Calculated properties

Q: What does PBEsol+DMFT give for ScV$_2$AlO$_6$ [R3]?
A: The maximum PM-phase persistent d-shell moment is 1.926 Bohr magnetons and the largest unscreened (instantaneous) d-shell local moment is 2.144 Bohr magnetons.

Q: What does DFT-LDA give for Mn substituting for Ir in Y2IrSi2 [C2/m] (1 in 6)?
A: The density of states N(E) averaged over approximately E$_F$ ± 0.4 eV is 0.622 states/eV per atom.

Q: What does HSE06+D3(BJ) give for HfZr2Se3S3 [Cm]?
A: The calculated band gap E$_g$ is 1.30 eV.

Task: estimate the MACE-MPA-0 (machine-learned potential) result for neutral $\mathrm{Ga_{Pt}}$ in Ba$_2$Pt$_6$GaGe [R$\bar{3}$m] (30-atom host supercell, chemical potentials taken from the elemental phases).
Answer: ΔE$_f$ 0.12 eV

Q: What does DFT (PBEsol) give for the SrMg$_5$P$_4$ (11$\bar{2}$0) surface [P$\bar{3}$m1] (8.4 Å slab)?
A: The valence band maximum below the vacuum level is 4.34 eV.

Task: estimate the DFT (PBEsol) result for Zr$_2$NiAsP [P6$_3$/mmc].
Answer: formation enthalpy -1.27 eV per atom

Q: What does r2SCAN meta-GGA give for $\mathrm{Sn_{Bi}}$ in CaScBi$_2$ [R$\bar{3}$m] (on 1 of 14 sublattice sites)?
A: The unit-cell parameter a is 4.441 Å, the length of lattice vector c is 21.79 Å, the average distance from the impurity site to the 6 nearest atoms is 3.080 Å and the volume change per atom is 1.724 %.

Q: What does DFT (PBEsol) give for neutral $\mathrm{Fe_{Co}}$ in FeCoGa [I4mm] (27-atom host supercell, chemical potentials taken from the elemental phases)?
A: The ΔE$_f$ is 0.03 eV.

Q: What does r2SCAN+D3(BJ) give for $\mathrm{Br_{Te}}$ (next to 3 Al) in Ga$_3$AlTeSe$_3$ [P3m1] (on 1 of 6 sublattice sites) (remark: doubtful: the moment doesn't fit the electron count, so bands are partly filled on this k-mesh)?
A: The net spin magnetization integrated over the cell is 0.595 Bohr magnetons and the maximum local spin moment is 0.036 Bohr magnetons.

Task: estimate the PET-MAD-S 1.6 (machine-learned potential) result for Ta$_3$IrRh$_2$ [P4/mmm].
Answer: C44 73.13 GPa, Hill-averaged Poisson ratio 0.360, polycrystalline longitudinal sound velocity 4.330 km/s, v$_t$ (polycrystal) 2.026 km/s and Debye temperature from elastic constants 271.1 K

Q: What does r2SCAN meta-GGA give for neutral $\mathrm{P_{i}}$ in In$_4$Ga$_3$P$_2$As$_5$ [R3m] (42-atom host supercell, chemical potentials taken from the elemental phases)?
A: The ΔE$_f$ is 2.06 eV.

Q: What does DFT (PBEsol) give for the (100) surface of HgZn4S4Se [Imm2] (7.8 Å film)?
A: The γ$_{surf}$ is 0.41 J/m^2.

Task: estimate the r2SCAN+SOC result for the ordered Cd$_{0.75}$Hg$_{0.25}$Se (010) surface [Pmn2$_1$] (14.9 Å slab) (remark: doubtful: it includes the strain energy of another functional's geometry).
Answer: γ$_{surf}$ 0.25 J/m^2

Task: estimate the HSE06 hybrid DFT result for PbSn2S2Se [Cmc21].
Answer: volume 28.2 A^3/atom

Task: estimate the PBEsol+DMFT result for Ni5GaAs [P4/mmm].
Answer: maximum PM-phase persistent d-shell moment 0.050 Bohr magnetons, largest unscreened (instantaneous) d-shell local moment 0.999 Bohr magnetons and quasi-particle mass in units of the bare band mass 1.366

Q: What does r2SCAN meta-GGA give for Fe$_3$Co$_2$PtNi$_6$ [P3m1]?
A: The formation enthalpy is 0.02 eV per atom.